DFT results

formula & symmetry & system & theory & result \\
\hline
ordered W$_{0.5}$Mo$_{0.5}$O$_3$ & P4mm, tetragonal & -2.4% (001) biaxial strain, out-of-plane dimension fixed & DFT-PBEsol & strain energy 26.83 meV/atom; average in-plane normal stress (+ tensile, − compressive) -12.74 GPa \\
bismuth ruthenium aluminum oxide (BiRuAl$_2$O$_6$) & R3, rhombohedral & - & DFT-PBE & average DOS within approximately ±0.2 eV of the Fermi level 0.424 states/eV per atom; spin polarisation in the vicinity of the Fermi level -93.90 %; maximum local spin moment 0.727 μB \\
lanthanum lutetium aluminum oxide (LaLuAl$_2$O$_6$) & R32, rhombohedral & biaxially strained by -2.4% in the (0001) plane & PET-MAD-S 1.6 (machine-learned potential) & volume 10.0 A^3/atom \\
ZrW2N3 & Immm & - & PW91 & average DOS within approximately ±0.2 eV of the Fermi level 0.463 states/eV per atom \\